Simulation summary

Calculations on Zn at the Σ5 (310)[001] symmetric tilt grain boundary in bcc W (substitutional at W site, 1.26 solute atoms/nm²) with LAK + Landauer transport (remark: the same calculation in r2SCAN missed its lab check on pure metals' clean boundaries; may not be converged) yield a specific resistance added to the clean boundary's of 0.28 fΩ m², a specific resistance of 1.56 fΩ m², a mean electron reflection probability of 54.5 % and a Landauer conductance per area of 0.3485 ×10¹⁵ S/m². With PBEsol + Landauer transport, we obtain for O at the Σ3 (112)[1-10] symmetric tilt grain boundary in fcc Ir (interstitial, 1.38 solute atoms per nm²) (remark: the same calculation in r2SCAN missed its lab check on pure metals' clean boundaries; may not be converged) a specific resistance added to the clean boundary's of -0.018 fΩ m², a specific resistance of 0.545 fΩ m², a mean electron reflection probability of 52.3 % and a Landauer conductance per area of 0.9598 ×10¹⁵ S/m². Calculations on fluorine at the Σ27 (115)[11̄0] symmetric tilt grain boundary in fcc Cu (substitutional at Cu site, 3.01 solute atoms/nm²) with PBEsol + Landauer transport (remark: the same calculation in r2SCAN missed its lab check on pure metals' clean boundaries; may depend on the cell's size; the solute changed the boundary's structure; may not be converged; the boundary changed form in its last relaxation) yield a specific resistance added to the clean boundary's of 0.208 fΩ m², a specific resistance of 0.330 fΩ m², a mean electron reflection probability of 27.2 % and a Landauer conductance per area of 0.8244 ×10¹⁵ S/m².